Calculated properties

Crystal, Space group, Case, Functional, Remark, Result, measured
Ba3 Y1, "P4/mmm, #123", -, r²SCAN, -, volumetric mass density 3.820 g cm⁻³; avg. NN distance rNN 4.034 Å; a-axis lattice constant 4.547 Å; unit-cell parameter c 10.53 Å; avg. NN distance at the Y site (8 neighbors) 3.898 Å, -
Mg2SSe, P3m1, -, r²SCAN, -, volumetric mass density 2.725 g cm⁻³; avg. NN distance rNN 2.480 Å; a-axis lattice constant 4.116 Å; unit-cell parameter c 6.630 Å; min. NN distance for Mg 2.450 Å, -
Ca2 Cd1 O6 Se1, "R-3, #148", -, r²SCAN, -, volumetric mass density 5.074 g cm⁻³; avg. NN distance rNN 1.955 Å; a-axis lattice constant 5.638 Å; unit-cell parameter c 13.11 Å; avg. NN distance at the Se site (6 neighbors) 1.807 Å, -
Ag1 Nb8 Pd3, "C2/m, #12", -, r²SCAN, -, volumetric mass density 9.552 g cm⁻³; avg. NN distance rNN 2.785 Å; a-axis lattice constant 8.648 Å; b lattice parameter 7.097 Å; unit-cell parameter c 6.973 Å; β (conventional cell) 108.0 degrees, -
Cu1 Sb1 Si1 Te4, "I-4, #82", -, r²SCAN, -, volumetric mass density 5.123 g cm⁻³; avg. NN distance rNN 2.607 Å; a-axis lattice constant 6.583 Å; unit-cell parameter c 10.83 Å; avg. NN distance at the Sb site (4 neighbors) 3.018 Å, -
CoAlF5, Immm, -, HSE06, -, volumetric mass density 3.675 g cm⁻³; avg. NN distance rNN 1.815 Å; a-axis lattice constant 3.542 Å; b lattice parameter 6.197 Å; unit-cell parameter c 7.448 Å; avg. NN distance at the Co site (2 neighbors) 1.939 Å, -
Ga1 La3 O1, "Pm-3m, #221", -, r²SCAN, -, volumetric mass density 6.654 g cm⁻³; avg. NN distance rNN 2.710 Å; a-axis lattice constant 5.005 Å; avg. NN distance at the Ga site (12 neighbors) 3.539 Å, -
ordered Cd0.4Zn0.6Te, "I-4m2, #119", -, r²SCAN, -, volumetric mass density 5.649 g cm⁻³; avg. NN distance rNN 2.695 Å; a-axis lattice constant 4.433 Å; unit-cell parameter c 31.68 Å; avg. NN distance at the Te site (4 neighbors) 2.726 Å, -
Ca1 Ir1 N1, "P42/mmc, #131", -, r²SCAN, -, volumetric mass density 8.519 g cm⁻³; avg. NN distance rNN 2.095 Å; a-axis lattice constant 3.751 Å; unit-cell parameter c 6.825 Å; avg. NN distance at the Ir site (2 neighbors) 1.875 Å, -
Pb2MgSnS4, Pmm2, -, r²SCAN, -, volumetric mass density 5.925 g cm⁻³; avg. NN distance rNN 2.784 Å; a-axis lattice constant 4.012 Å; b lattice parameter 5.814 Å; unit-cell parameter c 8.238 Å; avg. NN distance at the Mg site (6 neighbors) 2.761 Å, -
C1 N5 Ti4 V2, "P3m1, #156", -, r²SCAN, -, volumetric mass density 5.616 g cm⁻³; avg. NN distance rNN 2.077 Å; a-axis lattice constant 2.886 Å; unit-cell parameter c 15.39 Å; avg. NN distance at the Ti site (6 neighbors) 2.118 Å, -
Ca6Te2Se3, C2/m, -, HSE06, -, volumetric mass density 3.631 g cm⁻³; avg. NN distance rNN 2.999 Å; a-axis lattice constant 7.478 Å; b lattice parameter 12.83 Å; unit-cell parameter c 7.432 Å; β (conventional cell) 110.0 degrees, -
Li1 Rb1 Se2 Zn1, "I-4m2, #119", -, r²SCAN, -, volumetric mass density 4.299 g cm⁻³; avg. NN distance rNN 2.738 Å; a-axis lattice constant 4.149 Å; unit-cell parameter c 14.17 Å; avg. NN distance at the Se site (4 neighbors) 2.519 Å, -
Cr1 Ni1 P1, "P-62m, #189", -, r²SCAN, -, volumetric mass density 6.564 g cm⁻³; avg. NN distance rNN 2.308 Å; a-axis lattice constant 5.953 Å; unit-cell parameter c 3.503 Å; mean separation ⟨d⟩ between chromium and its 11 closest neighbors 2.618 Å, -
Ge7Sn3, Imm2, -, r²SCAN, -, volumetric mass density 5.441 g cm⁻³; avg. NN distance rNN 2.554 Å; a-axis lattice constant 4.205 Å; b lattice parameter 4.208 Å; unit-cell parameter c 29.82 Å; avg. NN distance at the Sn site (4 neighbors) 2.627 Å, -
Ag4Zn2InGa, Cmmm, -, r²SCAN, -, volumetric mass density 9.101 g cm⁻³; avg. NN distance rNN 2.862 Å; a-axis lattice constant 5.818 Å; b lattice parameter 7.969 Å; unit-cell parameter c 5.877 Å; mean separation ⟨d⟩ between indium and its 12 closest neighbors 2.901 Å, -
cubic dimagnesium silicide, -, -3.6% uniaxial strain along [001], HSE06, -, volumetric mass density 2.059 g cm⁻³; avg. NN distance rNN 2.720 Å; minimum first-shell coordination distance d_min of Si 2.720 Å; longest Si bond length in the first coordination shell 2.720 Å; average Poisson strain 0.626 %, "unstrained Mg2Si (cubic, Fm-3m): density = 1.94 g/cm³ (298 K)"
Mo1 P3 Sn1 Ta3, "Amm2, #38", -, r²SCAN, -, volumetric mass density 10.48 g cm⁻³; avg. NN distance rNN 2.538 Å; a-axis lattice constant 3.320 Å; b lattice parameter 6.813 Å; unit-cell parameter c 11.91 Å; avg. NN distance at the Sn site (6 neighbors) 2.735 Å, -
La1 Na1 O1 Se1, "P4/nmm, #129", -, r²SCAN, -, volumetric mass density 5.012 g cm⁻³; avg. NN distance rNN 2.616 Å; a-axis lattice constant 4.186 Å; unit-cell parameter c 9.716 Å; avg. NN distance at the Na site (8 neighbors) 2.897 Å, -
Al5 Cu1, "P-3m1, #164", -, r²SCAN, -, volumetric mass density 3.635 g cm⁻³; avg. NN distance rNN 2.693 Å; a-axis lattice constant 2.809 Å; unit-cell parameter c 13.27 Å; avg. NN distance at the Cu site (12 neighbors) 2.693 Å, -
Cl4 I2 Rb2 S1, "I4/mmm, #139", -, r²SCAN, -, volumetric mass density 3.433 g cm⁻³; avg. NN distance rNN 2.738 Å; a-axis lattice constant 8.085 Å; unit-cell parameter c 8.859 Å; avg. NN distance at the S site (4 neighbors) 2.336 Å, -
Cd1 Hg2 S4 Zn1, "P3m1, #156", -, r²SCAN, -, volumetric mass density 6.066 g cm⁻³; avg. NN distance rNN 2.471 Å; a-axis lattice constant 4.073 Å; unit-cell parameter c 13.47 Å; avg. NN distance at the Cd site (4 neighbors) 2.530 Å, -
Al2 Ga1 In1 Se3 Te1, "Cm, #8", -, r2SCAN+D3(BJ), -, volumetric mass density 4.521 g cm⁻³; avg. NN distance rNN 2.492 Å; a-axis lattice constant 17.16 Å; b lattice parameter 3.877 Å; unit-cell parameter c 6.721 Å; β (conventional cell) 97.92 degrees, -
Cl6 Li1 Ru1, "R-3, #148", -, r²SCAN, not the ground state, volumetric mass density 2.950 g cm⁻³; avg. NN distance rNN 2.344 Å; a-axis lattice constant 6.122 Å; unit-cell parameter c 16.68 Å; avg. NN distance at the Cl site (2 neighbors) 2.448 Å, -
Au1 Bi3 In2, "Cm, #8", -, GGA-PBEsol, -, volumetric mass density 10.57 g cm⁻³; avg. NN distance rNN 2.917 Å; a-axis lattice constant 6.170 Å; b lattice parameter 5.979 Å; unit-cell parameter c 9.292 Å; β (conventional cell) 105.1 degrees, -
Ca1 Cu2 Ga2 Sr1, "P-3m1, #164", -, r²SCAN, -, volumetric mass density 4.949 g cm⁻³; avg. NN distance rNN 2.737 Å; a-axis lattice constant 4.318 Å; unit-cell parameter c 8.193 Å; avg. NN distance at the Cu site (3 neighbors) 2.493 Å, -
Al5Ga3O12, P1, -, r²SCAN, -, volumetric mass density 5.125 g cm⁻³; avg. NN distance rNN 1.879 Å; a-axis lattice constant 4.866 Å; b lattice parameter 4.997 Å; unit-cell parameter c 7.144 Å; mean separation ⟨d⟩ between gallium and its 6 closest neighbors 2.009 Å, -
Hg1 Li1 Rb1 Te2, "I-4m2, #119", -, r²SCAN, -, volumetric mass density 5.587 g cm⁻³; avg. NN distance rNN 3.079 Å; a-axis lattice constant 4.601 Å; unit-cell parameter c 15.39 Å; avg. NN distance at the Hg site (4 neighbors) 2.877 Å, -
As1 Ga5 N3 P1, "Imm2, #44", -, r²SCAN, -, volumetric mass density 5.559 g cm⁻³; avg. NN distance rNN 2.103 Å; a-axis lattice constant 3.513 Å; b lattice parameter 3.514 Å; unit-cell parameter c 24.03 Å; average distance from the Ga site to its first coordination shell 2.114 Å, -
Cu2MgSiSe2Te2, C2, -, r²SCAN, -, volumetric mass density 4.972 g cm⁻³; avg. NN distance rNN 2.436 Å; a-axis lattice constant 12.67 Å; b lattice parameter 5.919 Å; unit-cell parameter c 5.902 Å; β (conventional cell) 116.6 degrees, -
Ba6ZrSe5S3, Fmm2, -, r²SCAN, -, volumetric mass density 4.365 g cm⁻³; avg. NN distance rNN 2.970 Å; a-axis lattice constant 12.81 Å; b lattice parameter 12.95 Å; unit-cell parameter c 12.90 Å; avg. NN distance (S) 2.620 Å, -
Ba4 P1 Pd1, "P2/m, #10", -, r²SCAN, -, volumetric mass density 3.864 g cm⁻³; avg. NN distance rNN 3.157 Å; mean separation ⟨d⟩ between palladium and its 6 closest neighbors 3.203 Å, -